| Formula | Symmetry | System | Functional | Remark | Highest Γ-point phonon frequency [cm-1] |
|---|---|---|---|---|---|
| CsNO3 | #59 | - | SOGGA | without LO-TO splitting | 1424 |
| Mg2SnS3O | Cm | +3.6% shear strain between [001] and [010] | HSE | without LO-TO splitting | 572 |
| CaTiPt2Ge | I-4m2 | - | HISS | without LO-TO splitting | 280 |
| Al7As5Sb2 | #160 | at 1.5 GPa | PET-OMat-S (machine-learned potential) | without LO-TO splitting | 377 |